rhombohedral Sr3AgSbO6 in R-3c by r2SCAN => cell volume per atom 14.8 A^3/atom